Relaxed structures from a DFT study of Sc at the coincidence interface of Cu(111) with Ru(0001)

They can include metastable forms and reference structures, such as a clean host or a free molecule. Learned potentials proposed many of the starting structures, and made any amorphous part.

A periodic cell (Cu90Ru48Sc), relaxed in r2SCAN with the first 25 atoms held:
139
Lattice="8.8487 2.1895 0 -6.3205 6.5684 0 0 0 23.3596" pbc="T T T"
Ru 1.865 1.82 19.224
Ru -0.64 2.51 19.224
Ru 6.286 2.876 19.211
Ru 3.736 3.631 19.201
Ru 1.248 4.398 19.211
Ru -1.245 5.075 19.206
Ru 5.706 5.415 19.201
Ru -3.764 5.81 19.211
Ru 3.176 6.228 19.201
Ru -6.305 6.564 19.224
Ru 0.625 6.946 19.206
Ru -1.931 7.631 19.206
Cu 0.414 1.442 21.442
Cu 3.009 1.428 21.478
Cu 5.542 1.465 21.459
Cu 1.751 3.516 21.503
Cu -0.872 3.696 21.478
Cu 6.797 3.752 21.503
Cu 0.398 5.747 21.459
Cu -4.779 5.815 21.503
Cu -2.171 5.871 21.459
Cu 1.633 7.959 21.478
Cu 4.341 3.645 21.597
Cu -3.459 3.742 21.597
Cu 2.886 5.696 21.597
Cu 1.688 0.74 0.164
Cu -2.12 2.924 0.217
Cu 0.393 2.899 0.165
Cu 2.967 2.904 0.218
Cu 5.527 2.896 0.228
Cu 8.02 2.887 0.165
Cu -3.393 5.145 0.227
Cu -0.877 5.102 0.184
Cu 1.646 5.053 0.228
Cu -2.089 7.305 0.184
Cu 0.425 7.255 0.184
Cu 2.934 7.266 0.218
Cu 4.21 5.095 0.277
Cu -0.847 2.155 2.238
Cu 1.67 2.192 2.239
Cu -5.876 6.562 2.238
Cu -0.84 6.555 2.241
Cu 4.224 2.186 2.261
Cu 6.765 2.16 2.254
Cu -2.119 4.368 2.262
Cu 0.397 4.356 2.255
Cu 2.942 4.364 2.292
Cu 5.484 4.36 2.291
Cu 1.692 6.543 2.262
Cu -3.365 6.582 2.254
Cu 4.218 6.564 2.291
Cu 0.429 1.448 4.316
Cu 5.488 1.448 4.295
Cu 2.932 1.478 4.285
Cu -3.363 3.632 4.344
Cu -0.849 3.6 4.288
Cu 1.674 3.648 4.33
Cu 4.215 3.639 4.344
Cu 6.749 3.616 4.329
Cu -4.609 5.838 4.329
Cu -2.101 5.827 4.295
Cu 0.429 5.824 4.296
Cu 2.961 5.831 4.345
Cu 1.733 8.024 4.285
Cu -0.83 5.043 6.3
Cu -2.141 7.316 6.298
Cu 0.485 7.318 6.298
Cu 1.694 0.735 6.386
Cu -2.102 2.868 6.392
Cu 0.424 2.898 6.388
Cu 2.93 2.938 6.391
Cu 5.477 2.883 6.399
Cu 8.035 2.908 6.388
Cu -3.328 5.099 6.397
Cu 1.681 5.125 6.4
Cu 4.226 5.098 6.409
Cu 3.003 7.302 6.392
Cu 4.129 2.236 8.444
Cu 6.766 2.268 8.445
Cu -2.086 4.258 8.448
Cu 0.506 4.323 8.449
Cu -3.429 6.522 8.441
Sc -0.823 6.563 8.418
Cu 1.8 6.619 8.45
Cu -0.803 2.184 8.488
Cu 1.691 2.159 8.485
Cu 5.455 4.336 8.48
Cu 2.954 4.42 8.481
Cu 4.279 6.542 8.48
Cu -5.895 6.578 8.487
Cu 2.921 1.3 10.523
Cu 5.355 1.54 10.502
Cu -0.676 3.677 10.534
Cu -2.075 5.674 10.506
Cu 0.577 5.923 10.514
Cu 1.601 8.139 10.531
Cu 0.437 1.45 10.595
Cu -3.318 3.582 10.577
Cu 1.763 3.646 10.558
Cu 4.15 3.644 10.575
Cu 6.716 3.7 10.557
Cu -4.637 5.767 10.555
Cu 3.004 5.893 10.581
Ru 1.473 0.365 12.814
Ru 3.397 2.191 12.827
Ru 0.818 2.881 12.814
Ru 7.818 3.243 12.814
Ru -1.722 3.632 12.828
Ru 5.294 3.998 12.829
Ru 2.733 4.691 12.829
Ru 4.61 6.559 12.83
Ru 2.112 7.233 12.828
Ru 0.175 5.403 12.865
Ru -2.344 6.225 12.868
Ru -0.372 7.994 12.865
Ru 1.894 1.807 14.943
Ru -0.643 2.53 14.943
Ru 6.319 2.9 14.938
Ru 1.263 4.351 14.941
Ru -1.282 5.08 14.939
Ru -3.803 5.815 14.941
Ru 0.638 6.901 14.94
Ru -1.898 7.653 14.938
Ru 2.528 8.729 14.946
Ru 3.789 3.633 14.962
Ru 5.676 5.448 14.961
Ru 3.161 6.176 14.964
Ru 3.363 2.168 17.101
Ru 0.834 2.902 17.1
Ru 7.788 3.258 17.1
Ru -1.689 3.625 17.101
Ru 5.258 3.984 17.118
Ru 2.728 4.731 17.117
Ru 0.201 5.457 17.082
Ru -2.316 6.185 17.083
Ru 4.639 6.548 17.119
Ru -4.845 6.914 17.102
Ru 2.102 7.28 17.102
Ru -0.428 8.001 17.083

A slab (Cu91Ru48Sc), relaxed in r2SCAN with the first 25 atoms held:
140
Lattice="8.8487 2.1895 0 -6.3205 6.5684 0 0 0 34.05" pbc="T T F"
Ru 1.866 1.82 12.896
Ru -0.639 2.51 12.896
Ru 6.286 2.876 12.884
Ru 3.737 3.631 12.874
Ru 1.248 4.398 12.884
Ru -1.245 5.075 12.879
Ru 5.706 5.415 12.874
Ru -3.764 5.81 12.884
Ru 3.176 6.228 12.874
Ru -6.305 6.564 12.896
Ru 0.625 6.947 12.879
Ru -1.93 7.631 12.879
Cu 0.414 1.442 15.114
Cu 5.542 1.466 15.132
Cu 0.399 5.747 15.132
Cu -2.17 5.871 15.132
Cu 3.009 1.429 15.15
Cu 1.751 3.516 15.176
Cu -0.872 3.696 15.15
Cu 6.798 3.752 15.176
Cu -4.779 5.815 15.176
Cu 1.633 7.959 15.15
Cu 4.342 3.646 15.269
Cu -3.458 3.742 15.269
Cu 2.887 5.697 15.269
Sc -3.801 5.828 4.492
Ru 1.423 0.392 6.471
Ru 3.357 2.171 6.497
Ru 0.821 2.899 6.504
Ru 7.787 3.271 6.504
Ru -1.698 3.628 6.496
Ru 5.248 3.991 6.508
Ru 2.734 4.718 6.507
Ru 0.205 5.461 6.502
Ru -2.266 6.199 6.467
Ru 4.609 6.49 6.474
Ru 2.101 7.281 6.499
Ru -0.424 8.004 6.502
Ru 1.892 1.811 8.627
Ru -0.638 2.531 8.61
Ru 6.31 2.902 8.604
Ru 3.782 3.637 8.603
Ru 1.256 4.361 8.604
Ru -1.274 5.079 8.611
Ru 5.686 5.453 8.618
Ru -3.801 5.819 8.609
Ru 3.148 6.191 8.618
Ru 0.62 6.915 8.597
Ru -1.912 7.653 8.611
Ru 2.518 8.734 8.626
Ru -2.317 6.184 10.749
Ru 3.361 2.17 10.777
Ru 0.832 2.909 10.779
Ru 7.783 3.263 10.779
Ru -1.691 3.631 10.776
Ru 5.255 3.987 10.787
Ru 2.727 4.732 10.786
Ru 0.204 5.462 10.751
Ru 4.638 6.549 10.783
Ru -4.847 6.915 10.777
Ru 2.1 7.283 10.776
Ru -0.43 8.006 10.752
Cu 1.682 0.729 17.213
Cu 0.393 2.89 17.213
Cu 8.016 2.883 17.213
Cu -0.877 5.096 17.229
Cu 0.42 7.249 17.228
Cu -2.093 7.296 17.229
Cu -2.122 2.916 17.258
Cu 2.962 2.894 17.257
Cu 5.521 2.888 17.27
Cu 1.644 5.048 17.27
Cu -3.395 5.136 17.27
Cu 4.206 5.087 17.314
Cu 2.93 7.26 17.257
Cu -0.854 2.155 19.298
Cu 1.671 2.171 19.299
Cu 4.214 2.169 19.315
Cu 6.751 2.15 19.309
Cu 0.393 4.344 19.308
Cu 2.934 4.35 19.331
Cu 5.475 4.348 19.332
Cu -2.124 4.358 19.315
Cu -5.899 6.544 19.299
Cu -0.852 6.543 19.303
Cu 1.676 6.532 19.314
Cu -3.377 6.565 19.309
Cu 4.206 6.551 19.332
Cu 0.41 1.427 21.368
Cu 2.936 1.435 21.374
Cu 5.469 1.428 21.374
Cu -3.383 3.617 21.386
Cu -0.86 3.613 21.374
Cu 1.667 3.617 21.377
Cu 4.202 3.618 21.386
Cu 6.734 3.613 21.378
Cu -4.644 5.813 21.379
Cu -2.12 5.81 21.374
Cu 0.407 5.805 21.374
Cu 2.938 5.807 21.385
Cu 1.68 7.994 21.374
Cu 1.671 0.699 23.439
Cu -2.122 2.885 23.443
Cu 0.405 2.885 23.439
Cu 2.933 2.888 23.442
Cu 5.464 2.886 23.442
Cu 7.993 2.885 23.439
Cu -3.385 5.078 23.442
Cu -0.859 5.075 23.438
Cu 1.669 5.076 23.442
Cu 4.199 5.077 23.447
Cu -2.122 7.267 23.438
Cu 0.407 7.265 23.438
Cu 2.936 7.267 23.443
Cu -0.86 2.149 25.497
Cu 1.667 2.15 25.498
Cu 4.196 2.15 25.498
Cu 6.725 2.149 25.497
Cu -2.124 4.339 25.498
Cu 0.403 4.338 25.496
Cu 2.932 4.339 25.5
Cu 5.461 4.338 25.501
Cu -5.916 6.529 25.498
Cu -3.388 6.53 25.497
Cu -0.86 6.528 25.495
Cu 1.668 6.529 25.497
Cu 4.197 6.529 25.5
Cu 0.404 1.417 27.54
Cu 2.932 1.417 27.539
Cu 5.461 1.416 27.538
Cu -3.388 3.606 27.541
Cu -0.86 3.606 27.539
Cu 1.667 3.606 27.54
Cu 4.196 3.606 27.541
Cu 6.725 3.606 27.54
Cu -4.652 5.796 27.54
Cu -2.124 5.796 27.538
Cu 0.404 5.795 27.538
Cu 2.932 5.796 27.541
Cu 1.668 7.985 27.539

A slab (Cu90Ru48Sc), relaxed in r2SCAN with the first 25 atoms held:
139
Lattice="8.8487 2.1895 0 -6.3205 6.5684 0 0 0 34.05" pbc="T T F"
Ru 1.866 1.82 12.896
Ru -0.639 2.51 12.896
Ru 6.286 2.876 12.884
Ru 3.737 3.631 12.874
Ru 1.248 4.398 12.884
Ru -1.245 5.075 12.879
Ru 5.706 5.415 12.874
Ru -3.764 5.81 12.884
Ru 3.176 6.228 12.874
Ru -6.305 6.564 12.896
Ru 0.625 6.947 12.879
Ru -1.93 7.631 12.879
Cu 0.414 1.442 15.114
Cu 5.542 1.466 15.132
Cu 0.399 5.747 15.132
Cu -2.17 5.871 15.132
Cu 3.009 1.429 15.15
Cu 1.751 3.516 15.176
Cu -0.872 3.696 15.15
Cu 6.798 3.752 15.176
Cu -4.779 5.815 15.176
Cu 1.633 7.959 15.15
Cu 4.342 3.646 15.269
Cu -3.458 3.742 15.269
Cu 2.887 5.697 15.269
Ru 3.357 2.174 6.508
Ru 0.828 2.9 6.508
Ru 7.785 3.263 6.508
Ru -1.699 3.627 6.508
Ru 5.254 3.995 6.511
Ru 2.727 4.726 6.511
Ru 0.198 5.454 6.504
Ru -2.33 6.185 6.505
Ru 4.625 6.549 6.511
Ru -4.856 6.917 6.508
Ru 2.098 7.28 6.508
Ru -0.433 8.009 6.505
Ru 1.885 1.808 8.612
Ru -0.643 2.535 8.613
Ru 6.309 2.902 8.607
Ru 3.78 3.632 8.605
Ru 1.255 4.361 8.606
Ru -1.275 5.088 8.599
Ru 5.677 5.453 8.605
Ru -3.803 5.819 8.606
Ru 3.152 6.186 8.604
Ru 0.624 6.916 8.599
Ru -1.909 7.646 8.6
Ru 2.519 8.74 8.612
Ru 3.361 2.171 10.775
Ru 0.833 2.907 10.78
Ru 7.784 3.262 10.781
Ru -1.691 3.63 10.775
Ru 5.255 3.99 10.788
Ru 2.728 4.734 10.787
Ru 0.201 5.462 10.753
Ru -2.318 6.185 10.753
Ru 4.636 6.55 10.787
Ru -4.848 6.915 10.78
Ru 2.1 7.283 10.775
Ru -0.432 8.005 10.754
Cu 1.683 0.729 17.213
Cu 0.393 2.889 17.213
Cu 8.015 2.883 17.213
Cu -0.878 5.096 17.23
Cu 0.419 7.248 17.229
Cu -2.094 7.296 17.23
Cu -2.122 2.918 17.258
Cu 2.962 2.894 17.256
Cu 5.521 2.888 17.27
Cu 1.644 5.047 17.269
Cu -3.395 5.136 17.272
Cu 4.206 5.087 17.313
Cu 2.929 7.26 17.258
Cu 6.75 2.149 19.308
Cu -0.855 2.155 19.298
Cu 1.672 2.17 19.298
Cu 4.213 2.169 19.315
Cu 0.393 4.345 19.309
Cu -2.124 4.36 19.32
Cu 2.933 4.35 19.331
Cu 5.475 4.35 19.332
Cu -5.897 6.544 19.298
Cu -0.853 6.542 19.307
Cu 1.675 6.531 19.314
Cu 4.205 6.55 19.332
Cu -3.376 6.563 19.314
Cu 0.411 1.427 21.364
Cu 2.938 1.432 21.378
Cu 5.466 1.426 21.375
Cu -3.382 3.618 21.389
Cu -0.859 3.614 21.376
Cu 1.669 3.615 21.376
Cu 4.201 3.618 21.384
Cu 6.732 3.612 21.373
Cu -4.642 5.81 21.38
Cu -2.119 5.809 21.39
Cu 0.406 5.803 21.377
Cu 2.937 5.806 21.384
Cu 1.68 7.992 21.369
Cu 1.674 0.694 23.439
Cu -2.121 2.888 23.443
Cu 0.406 2.884 23.434
Cu 2.935 2.886 23.442
Cu 5.464 2.883 23.437
Cu 7.993 2.884 23.424
Cu 1.669 5.073 23.442
Cu 4.198 5.076 23.447
Cu 0.404 7.262 23.437
Cu 2.937 7.265 23.438
Cu -3.383 5.076 23.459
Cu -0.859 5.075 23.455
Cu -2.122 7.263 23.455
Cu -0.86 2.142 25.483
Cu 4.197 2.147 25.499
Cu 6.732 2.15 25.482
Cu 1.66 2.151 25.486
Cu 0.402 4.338 25.498
Cu 2.932 4.338 25.506
Cu 5.464 4.329 25.489
Cu -2.124 4.352 25.543
Cu -5.92 6.532 25.483
Cu -3.375 6.521 25.543
Cu -0.871 6.52 25.541
Cu 1.675 6.533 25.485
Cu 4.199 6.529 25.502
Cu 0.414 1.391 27.54
Cu 2.894 1.468 27.535
Cu 5.479 1.482 27.534
Cu -0.812 3.557 27.534
Cu 6.741 3.626 27.541
Cu 5.434 5.735 27.538
Cu -4.718 5.777 27.536
Cu 0.468 5.802 27.534
Cu 1.642 7.987 27.54
Cu 1.661 3.625 27.553
Cu 4.183 3.59 27.554
Cu 2.952 5.791 27.556
Sc -2.123 5.795 28.075

A slab (Cu91Ru48Sc), relaxed in r2SCAN with the first 25 atoms held:
140
Lattice="8.8487 2.1895 0 -6.3205 6.5684 0 0 0 34.05" pbc="T T F"
Ru 1.866 1.82 12.896
Ru -0.639 2.51 12.896
Ru 6.286 2.876 12.884
Ru 3.737 3.631 12.874
Ru 1.248 4.398 12.884
Ru -1.245 5.075 12.879
Ru 5.706 5.415 12.874
Ru -3.764 5.81 12.884
Ru 3.176 6.228 12.874
Ru -6.305 6.564 12.896
Ru 0.625 6.947 12.879
Ru -1.93 7.631 12.879
Cu 0.414 1.442 15.114
Cu 5.542 1.466 15.132
Cu 0.399 5.747 15.132
Cu -2.17 5.871 15.132
Cu 3.009 1.429 15.15
Cu 1.751 3.516 15.176
Cu -0.872 3.696 15.15
Cu 6.798 3.752 15.176
Cu -4.779 5.815 15.176
Cu 1.633 7.959 15.15
Cu 4.342 3.646 15.269
Cu -3.458 3.742 15.269
Cu 2.887 5.697 15.269
Sc 0.411 1.437 4.478
Ru 3.354 2.173 6.484
Ru 0.843 2.95 6.476
Ru 7.738 3.251 6.479
Ru -1.695 3.624 6.484
Ru 5.25 3.99 6.507
Ru 2.727 4.734 6.507
Ru 0.205 5.459 6.501
Ru -2.327 6.178 6.503
Ru 4.632 6.547 6.506
Ru -4.819 6.881 6.477
Ru 2.101 7.284 6.483
Ru -0.439 8.012 6.502
Ru 1.887 1.809 8.624
Ru -0.644 2.537 8.624
Ru 6.304 2.901 8.647
Ru 3.776 3.631 8.594
Ru 1.257 4.367 8.645
Ru -1.27 5.084 8.588
Ru 5.681 5.449 8.593
Ru -3.799 5.815 8.645
Ru 3.155 6.191 8.593
Ru 0.626 6.922 8.587
Ru -1.913 7.645 8.589
Ru 2.52 8.738 8.624
Ru 3.362 2.171 10.774
Ru 0.832 2.905 10.778
Ru 7.787 3.263 10.778
Ru -1.692 3.631 10.774
Ru 5.252 3.993 10.785
Ru 2.733 4.735 10.784
Ru 0.198 5.465 10.751
Ru -2.314 6.186 10.75
Ru 4.634 6.545 10.785
Ru -4.849 6.917 10.778
Ru 2.1 7.282 10.774
Ru -0.434 8.001 10.752
Cu 1.682 0.729 17.213
Cu 0.393 2.889 17.213
Cu 8.016 2.883 17.213
Cu -0.877 5.096 17.23
Cu 0.42 7.249 17.229
Cu -2.093 7.296 17.229
Cu -2.121 2.916 17.258
Cu 2.962 2.894 17.257
Cu 5.521 2.888 17.27
Cu 1.644 5.047 17.27
Cu -3.395 5.136 17.271
Cu 4.206 5.087 17.315
Cu 2.929 7.26 17.258
Cu -0.855 2.154 19.299
Cu 1.67 2.17 19.299
Cu 4.213 2.168 19.315
Cu 6.75 2.15 19.31
Cu 0.392 4.344 19.309
Cu 2.933 4.349 19.332
Cu 5.475 4.348 19.333
Cu -2.125 4.358 19.315
Cu -5.899 6.544 19.299
Cu -0.852 6.542 19.304
Cu 1.676 6.532 19.315
Cu -3.378 6.564 19.311
Cu 4.205 6.55 19.333
Cu 0.409 1.427 21.369
Cu 2.936 1.434 21.375
Cu 5.468 1.427 21.375
Cu -3.383 3.617 21.387
Cu -0.861 3.612 21.375
Cu 1.666 3.616 21.379
Cu 4.201 3.617 21.386
Cu 6.733 3.612 21.379
Cu -4.644 5.812 21.38
Cu -2.12 5.809 21.375
Cu 0.407 5.804 21.375
Cu 2.937 5.806 21.387
Cu 1.68 7.993 21.375
Cu 1.67 0.698 23.44
Cu -2.122 2.884 23.444
Cu 0.404 2.884 23.44
Cu 2.932 2.887 23.444
Cu 5.463 2.885 23.443
Cu 7.992 2.885 23.44
Cu -3.386 5.076 23.443
Cu -0.859 5.074 23.439
Cu 1.668 5.075 23.443
Cu 4.198 5.075 23.448
Cu -2.122 7.266 23.439
Cu 0.407 7.264 23.439
Cu 2.935 7.266 23.444
Cu -0.861 2.147 25.499
Cu 1.666 2.148 25.499
Cu 4.195 2.148 25.499
Cu 6.724 2.148 25.498
Cu -2.125 4.337 25.499
Cu 0.402 4.337 25.498
Cu 2.931 4.338 25.502
Cu 5.459 4.337 25.502
Cu -5.917 6.528 25.499
Cu -3.389 6.528 25.498
Cu -0.861 6.527 25.496
Cu 1.667 6.527 25.499
Cu 4.196 6.527 25.502
Cu 0.403 1.415 27.542
Cu 2.931 1.415 27.54
Cu 5.46 1.415 27.54
Cu -3.389 3.605 27.543
Cu -0.861 3.605 27.541
Cu 1.666 3.605 27.542
Cu 4.195 3.604 27.543
Cu 6.724 3.604 27.542
Cu -4.653 5.795 27.542
Cu -2.125 5.794 27.54
Cu 0.403 5.794 27.54
Cu 2.931 5.795 27.543
Cu 1.667 7.984 27.541

A slab (Cu90Ru48Sc), relaxed in r2SCAN with the first 25 atoms held:
139
Lattice="8.8487 2.1895 0 -6.3205 6.5684 0 0 0 34.05" pbc="T T F"
Ru 1.866 1.82 12.896
Ru -0.639 2.51 12.896
Ru 6.286 2.876 12.884
Ru 3.737 3.631 12.874
Ru 1.248 4.398 12.884
Ru -1.245 5.075 12.879
Ru 5.706 5.415 12.874
Ru -3.764 5.81 12.884
Ru 3.176 6.228 12.874
Ru -6.305 6.564 12.896
Ru 0.625 6.947 12.879
Ru -1.93 7.631 12.879
Cu 0.414 1.442 15.114
Cu 5.542 1.466 15.132
Cu 0.399 5.747 15.132
Cu -2.17 5.871 15.132
Cu 3.009 1.429 15.15
Cu 1.751 3.516 15.176
Cu -0.872 3.696 15.15
Cu 6.798 3.752 15.176
Cu -4.779 5.815 15.176
Cu 1.633 7.959 15.15
Cu 4.342 3.646 15.269
Cu -3.458 3.742 15.269
Cu 2.887 5.697 15.269
Ru 3.357 2.174 6.508
Ru 0.827 2.9 6.508
Ru 7.784 3.263 6.508
Ru -1.699 3.627 6.508
Ru 5.254 3.995 6.511
Ru 2.727 4.726 6.511
Ru 0.198 5.454 6.505
Ru -2.33 6.186 6.505
Ru 4.624 6.55 6.511
Ru -4.857 6.917 6.508
Ru 2.098 7.28 6.508
Ru -0.433 8.009 6.505
Ru 1.884 1.807 8.613
Ru -0.643 2.535 8.612
Ru 6.309 2.902 8.607
Ru 3.78 3.633 8.605
Ru 1.255 4.361 8.606
Ru -1.275 5.088 8.6
Ru 5.677 5.453 8.605
Ru -3.803 5.819 8.606
Ru 3.152 6.186 8.605
Ru 0.624 6.916 8.599
Ru -1.909 7.646 8.6
Ru 2.519 8.74 8.612
Ru 3.361 2.171 10.775
Ru 0.833 2.907 10.78
Ru 7.784 3.262 10.781
Ru -1.691 3.63 10.775
Ru 5.254 3.99 10.788
Ru 2.728 4.734 10.788
Ru 0.201 5.462 10.754
Ru -2.318 6.185 10.753
Ru 4.636 6.55 10.788
Ru -4.848 6.915 10.78
Ru 2.1 7.283 10.775
Ru -0.433 8.005 10.754
Cu 1.68 0.731 17.21
Cu 0.393 2.889 17.213
Cu 8.015 2.884 17.215
Cu -0.877 5.096 17.23
Cu 0.42 7.249 17.229
Cu -2.093 7.297 17.23
Cu -2.122 2.917 17.258
Cu 2.962 2.894 17.258
Cu 5.52 2.888 17.271
Cu 1.644 5.047 17.27
Cu -3.393 5.137 17.267
Cu 4.206 5.086 17.317
Cu 2.929 7.257 17.255
Cu -0.856 2.155 19.301
Cu 1.669 2.172 19.3
Cu 4.215 2.169 19.319
Cu 6.749 2.151 19.313
Cu 0.392 4.345 19.309
Cu 2.934 4.35 19.333
Cu 5.475 4.348 19.337
Cu -2.123 4.359 19.316
Cu -5.9 6.539 19.293
Cu -0.851 6.544 19.305
Cu 1.676 6.532 19.315
Cu -3.382 6.569 19.304
Cu 4.212 6.554 19.327
Cu 0.408 1.415 21.354
Cu 2.934 1.441 21.378
Cu 5.469 1.427 21.383
Cu -3.377 3.618 21.391
Cu -0.859 3.614 21.376
Cu 1.666 3.619 21.38
Cu 4.201 3.618 21.395
Cu 6.733 3.613 21.386
Cu -4.644 5.813 21.378
Cu -2.13 5.819 21.36
Cu 0.407 5.804 21.376
Cu 2.95 5.813 21.371
Cu 1.677 7.99 21.379
Cu 1.673 0.695 23.438
Cu 0.405 2.861 23.427
Cu 7.991 2.873 23.44
Cu -3.39 5.08 23.442
Cu -0.879 5.088 23.425
Cu 1.692 5.088 23.43
Cu 4.213 5.081 23.449
Cu -2.13 7.276 23.439
Cu 2.941 7.271 23.442
Cu -2.106 2.891 23.462
Cu 2.922 2.898 23.462
Cu 5.464 2.886 23.451
Cu 0.406 7.251 23.457
Cu -0.884 2.085 25.522
Cu 1.729 2.105 25.522
Cu 6.709 2.14 25.512
Cu 4.195 2.175 25.513
Cu -2.195 4.314 25.522
Cu 5.482 4.334 25.516
Cu 3.004 4.355 25.525
Cu -3.376 6.505 25.506
Cu 4.168 6.537 25.509
Cu -5.895 6.555 25.506
Cu -0.904 6.588 25.517
Cu 1.681 6.608 25.522
Sc 0.404 4.343 25.691
Cu -4.65 5.801 27.549
Cu 2.953 1.402 27.561
Cu 5.462 1.433 27.571
Cu 0.409 1.453 27.554
Cu -3.414 3.605 27.564
Cu 4.21 3.604 27.576
Cu 6.715 3.604 27.575
Cu -2.096 5.781 27.552
Cu 2.904 5.788 27.555
Cu 1.678 8.017 27.561
Cu -0.897 3.591 27.795
Cu 1.706 3.587 27.793
Cu 0.408 5.845 27.794
